DFT results

compound, system, method, remark, result
gaseous V(iPr)Cl3⁻, anion of: trichloro(isopropyl)vanadium, ωB97M-V//ωB97X-D3(BJ), -, 2S+1 (ground state) 3
Si₃₆N₂₂C₂₈H₅₄ model of a-SiCN:H at 39 at% H, "one Kr atom, at one cell's bottleneck, centred 1.69 Å from the nearest atom of the undisturbed glass, closest contact Kr to H 2.72 Å, at the transition state", r2SCAN+rVV10, the glass is a bond-switching model, Bader atomic charge Q(Kr) 0.00 e; maximum displacement d_max of any glass atom 1.42 Å; strain energy of the glass network 0.32 eV
"single Ni adatom on suspended graphene containing a H-passivated divacancy, one H on each of its 4 edge atoms", -, RPBE on r2SCAN+rVV10 geometries, not checked against measurements; leaving the opening costs more, through-plane migration barrier across the sheet from the deepest site 0.63 eV
"initially bare Pd(111), after adsorbing 1.3 H per nm²", 0.79 nm² cell, r2SCAN+rVV10, from a provisional projection; its electronic state is in doubt; r2SCAN+rVV10's magnetism here may be an artefact, "initial-state average ICOHP of the back bonds to Pd left unbroken, for surface Pd that gains 1 added H neighbours -0.91 eV; ⟨ICOHP⟩ of intact Pd–Pd backbonds, after modification, surface Pd with 1 added H -0.83 eV"
low-density amorphous InGaZnO₄ (5.53 g/cm³), "O atom (bonded to 2 Ga and 1 Zn at 1.87 to 1.93 Å), defect-free, quenched sample 2", r2SCAN with semicore states, such values missed their lab check; a learned potential made the glass, ¹⁷O quadrupole coupling constant (C_Q) 4.61 MHz
amorphous In-Ga-Zn oxide (In:Ga:Zn = 1:1:2), "O atom (bonded to 1 In, 1 Ga and 1 Zn; 3.11 Å from the defect) at an O vacancy holding two H (charge +2; as one H on metal and a hydroxyl; the missing O was bonded to 1 In, 1 Ga and 2 Zn; nearest metals In at 2.0 Å, Zn at 2.2 Å, Zn at 2.4 Å, Ga at 2.6 Å and Zn at 3.5 Å)", r²SCAN, "not checked against measurements; a learned potential made the glass; includes a lasting rearrangement of the glass; without the cell's charged background, about 0.2 eV higher per unit of positive charge; with the core hole its sign may differ", initial-state O 1s core-level shift (CLS) from the mean O binding energy in the defect-free film 0.32 eV; change in the atom's initial-state O 1s binding energy on introducing the defect -0.04 eV
[Ce(O₂)(H₂O)₆]²⁺ in aqueous solution, "distorted dodecahedral, singlet, ligand bound by 2 O; ligand, in any protonation state: peroxide", ωB97M-V/SMD//B3LYP-D4 with no outer waters, a structure keeps a stray imaginary mode, ε_HOMO -9.420 eV; LUMO level (possibly a diffuse orbital) -1.299 eV; continuum solvation energy -1060.3 kJ/mol; dipole moment (origin at the center of mass) 20.70 D
gaseous GaHMeCl, name: chlorohydrido(methyl)gallium, binary-encounter-Bethe (BEB) theory on Hartree-Fock orbitals with an ωB97M-V threshold, not checked against measurements, electron-impact total ionization cross section (TICS) at 12 eV 0.183 Å²; electron-impact total ionization cross section (TICS) at 15 eV 1.23 Å²; electron-impact total ionization cross section (TICS) at 20 eV 3.53 Å²; electron-impact total ionization cross section (TICS) at 30 eV 6.53 Å²; electron-impact total ionization cross section (TICS) at 50 eV 8.93 Å²; electron-impact total ionization cross section (TICS) at 70 eV 9.39 Å²
β-Si₃N₄ (0001) with surface densities of 6.0 nm⁻² for NH₂ and 6.0 nm⁻² for NH, "Si atom (in C4H11NSi; bonded to 2 H and N, and to N of the surface) of the adsorbed product of the step N-SiH2(NEt2)* + H → N-SiH2(NEtCHMe)* + H2 (earlier: SiH2(NEt2)2 binds at N-H and loses NEt2 as HNEt2), coverage 0.67 per nm²", r2SCAN+rVV10, the product may have lower forms, interatomic distance between bonded Si and H atoms 1.49 Å; interatomic distance between bonded Si and N atoms 1.75 Å; adsorbate–surface Si–N bond length 1.70 Å; vertical position with respect to the top non-H surface atom prior to adsorption 1.6 Å
individual Ir ad-atom on Ir(111) whose topmost layer has one in four atoms replaced by Mg, -, r2SCAN+rVV10, the added element's arrangement is assumed, "distance to the closest Ir atom at the transition state for the easiest surface hop 2.33 Å; saddle-point height over the outermost atom of the clean surface, lowest-energy hopping path 1.42 Å; Bader charge at the transition state for the most favourable hop -0.43 e; Hirshfeld spin moment (absolute value) of the diffusing adatom at the top of the lowest hopping barrier 0.97 μB"
aqueous equilibrium [Ge(OH)5]⁻ + H3PO4 ⇌ [Ge(HPO4)(OH)3]⁻ + 2 H2O, "ligand, in any protonation state: phosphate", r2SCAN-D4/SMD//B3LYP-D4 with 12 explicit outer waters, "not checked against measurements, and ωB97M-V/SMD's mean absolute error on binding constants is 1.8 log units", log K at 25 °C 0.8
single molybdenum adatom supported on monolayer SnS₂ in the 1T phase, -, r2SCAN+rVV10, this method missed its lab check on metal adatoms; may depend on the cell and k-mesh; functionals disagree on its spin, adsorption energy relative to the free atom (negative = bound) -3.781 eV